## monoclinic HfO2, Ir_Hf, charge 0, spin 1/2, about C1 symmetry, nucleus: Hf with 7 O at 2.04 to 2.22 Å, 3.18 Å from the atom with the most spin
DFT-HSE06 results
atomic spin population (Voronoi partitioning): 0.002 electrons

## 4H-SiC in P63mc, Be on Si's site next to vanadium (V, which isn't a vacancy) on Si's site, 4H polytype, charge -2, spin 1/2, on the hexagonal site of Si and the quasi-cubic site of Si, about Cs symmetry, nucleus: Si with 4 C at 1.87 to 1.91 Å, 3.21 Å from the atom with the most spin, mean of 2 alike
r2SCAN on HSE06 geometries results
atomic spin population (Voronoi partitioning): 0.011 electrons

## ordered Hf0.5Zr0.5O2 in Pc, N_O-Ta_Hf associate, polar orthorhombic phase, Hf and Zr in alternate (001) planes, charge -1, spin 1/2, on the O site with 2 Hf and 2 Zr at a mean 2.19 Å, about C1 symmetry, nucleus: Zr with 7 O at 2.04 to 2.25 Å, 3.46 Å from the atom with the most spin
DFT-HSE06 results
atomic spin population (Voronoi partitioning): 0.011 electrons
s-projected spin magnetization within the atom's PAW sphere: 0.003 electrons
integrated d spin density inside the atomic PAW sphere: 0.008 electrons